Cu4SiP8 [I41/a] was studied in DFT (r2SCAN), where its thermal expansion at 300 K (a) equals 15.3 ppm/K, its thermal expansion at 300 K (b) equals 15.3 ppm/K and its thermal expansion at 300 K (c) equals 5.4 ppm/K.
Holes in vacancy-ordered double perovskite rubidium hexabromotitanate(IV) was studied in HSE06 + spin-orbit coupling, where its Seebeck coefficient at 300 K (doping 1e+18 per cm³) equals 614 μV/K, its Seebeck coefficient at 300 K (doping 1e+19 per cm³) equals 417 μV/K, its Seebeck coefficient at 300 K (doping 1e+20 per cm³) equals 234 μV/K and its Seebeck coefficient at 300 K (doping 1e+21 per cm³) equals 103 μV/K.